At the PBEsol level, orthorhombic-I ZrO<sub>2</sub> shows a lowest ω<sub>opt</sub>(Γ) (< 0 if imaginary) of 99.52 cm^-1, an average high-frequency dielectric constant of 5.562 and a directionally averaged long-wavelength refractive index of 2.358. Measurements on ZrO2 (phase not stated) find an electronic permittivity of 4.84 and a refractive index of 2.15 (visible).
At the rVV10 level, Mg<sub>2</sub>ScAl in P4/mmm shows a lowest ω<sub>opt</sub>(Γ) (< 0 if imaginary) of 190.1 cm^-1.